When n-type conduction in Ca2ZrTiSi2O10 (space group P-1) is calculated with HSE06 with spin–orbit coupling (remark: The electrons are so heavy that they may hop rather than move in bands, which the calculation assumes), the thermopower at 900 K for a doping level of 1e+18 cm⁻³ is -806 uV/K, the thermopower at 900 K for a doping level of 1e+19 cm⁻³ is -608 uV/K, the thermopower at 900 K for a doping level of 1e+20 cm⁻³ is -409 uV/K and the thermopower at 900 K for a doping level of 1e+21 cm⁻³ is -209 uV/K.